Calculated properties

compound; space group; system; functional; remark; result
corundum (Al2O3); -; C_{Al}–F_{O} complex, charge +3, spin 1/2, about C1 symmetry, nucleus: O with 4 Al at 1.87 to 2.06 Å, 2.43 Å from the atom with the most spin; hybrid DFT (HSE06); the sign means little, as η is near 1; "quadrupole coupling eQVzz/h of ¹⁷O 1.13 MHz; field-gradient asymmetry η 0.95"
monoclinic HfO2; P21/c; Si on Hf's site next to Sr on Hf's site, charge -1, spin 1/2, about C1 symmetry, nucleus: O with 1 Si at 1.73 Å, 1 Hf at 2.26 Å and 1 Sr at 2.61 Å, 2.08 Å from the atom with the most spin; r2SCAN on HSE06 geometries; this charge is never the stable one; "quadrupole coupling eQVzz/h of ¹⁷O 7.18 MHz; net spin on the atom (in its Voronoi cell) 0.447 electrons"